First-principles data

CaAgIn<sub>2</sub> (Cmcm) | r2SCAN meta-GGA | imaginary dielectric function ε<sub>2</sub> (interband only) at 3 eV: 13 | imaginary dielectric function ε<sub>2</sub> (interband only) at 5 eV: 3.6
Ca<sub>2</sub>MgZn<sub>7</sub> (P-4m2) | r2SCAN meta-GGA | imaginary dielectric function ε<sub>2</sub> (interband only) at 0.5 eV: 62 | imaginary dielectric function ε<sub>2</sub> (interband only) at 0.75 eV: 35 | imaginary dielectric function ε<sub>2</sub> (interband only) at 1 eV: 18 | imaginary dielectric function ε<sub>2</sub> (interband only) at 1.25 eV: 15 | imaginary dielectric function ε<sub>2</sub> (interband only) at 1.5 eV: 18 | imaginary dielectric function ε<sub>2</sub> (interband only) at 2 eV: 7.6
CaPdSi (Pnma) | r2SCAN meta-GGA | imaginary dielectric function ε<sub>2</sub> (interband only) at 3 eV: 10 | imaginary dielectric function ε<sub>2</sub> (interband only) at 5 eV: 6.2
MgIr4Ge6 (I-42m) | r2SCAN meta-GGA | imaginary dielectric function ε<sub>2</sub> (interband only) at 0.5 eV: 16 | imaginary dielectric function ε<sub>2</sub> (interband only) at 0.75 eV: 17 | imaginary dielectric function ε<sub>2</sub> (interband only) at 1 eV: 13 | imaginary dielectric function ε<sub>2</sub> (interband only) at 1.25 eV: 11 | imaginary dielectric function ε<sub>2</sub> (interband only) at 1.5 eV: 11 | imaginary dielectric function ε<sub>2</sub> (interband only) at 2 eV: 11
CaMgGa<sub>2</sub>Al<sub>2</sub> (P-3m1) | r2SCAN meta-GGA | imaginary dielectric function ε<sub>2</sub> (interband only) at 0.5 eV: 49 | imaginary dielectric function ε<sub>2</sub> (interband only) at 0.75 eV: 17 | imaginary dielectric function ε<sub>2</sub> (interband only) at 1 eV: 21 | imaginary dielectric function ε<sub>2</sub> (interband only) at 1.25 eV: 23 | imaginary dielectric function ε<sub>2</sub> (interband only) at 1.5 eV: 29 | imaginary dielectric function ε<sub>2</sub> (interband only) at 2 eV: 26
TbIrGe (Pnma) | r2SCAN meta-GGA | imaginary dielectric function ε<sub>2</sub> (interband only) at 0.5 eV: 26 | imaginary dielectric function ε<sub>2</sub> (interband only) at 0.75 eV: 22 | imaginary dielectric function ε<sub>2</sub> (interband only) at 1 eV: 26 | imaginary dielectric function ε<sub>2</sub> (interband only) at 1.25 eV: 24 | imaginary dielectric function ε<sub>2</sub> (interband only) at 1.5 eV: 20 | imaginary dielectric function ε<sub>2</sub> (interband only) at 2 eV: 13
Ca<sub>6</sub>Au<sub>5</sub>In (Cmmm) | r2SCAN meta-GGA | imaginary dielectric function ε<sub>2</sub> (interband only) at 3 eV: 6.1 | imaginary dielectric function ε<sub>2</sub> (interband only) at 5 eV: 5.1
Ho-Cu-In compound HoCu4In (F-43m) | r2SCAN meta-GGA | imaginary dielectric function ε<sub>2</sub> (interband only) at 3 eV: 13 | imaginary dielectric function ε<sub>2</sub> (interband only) at 5 eV: 7.6